gallium nitride, B–Be defect pair (B$_\text{Ga}$–Be$_\text{i}$), charge +2, Cs symmetry, local vibrational mode: the 4th highest of 13, shared by the defect's Be and B / r²SCAN / harmonic vibrational frequency shift on substituting ¹⁰B for the defect's ¹¹B: 9.9 cm⁻¹ / change in harmonic vibrational frequency upon ¹⁵N labeling of one ¹⁴N located 1.46 Å from the B of the defect: -7.6 cm⁻¹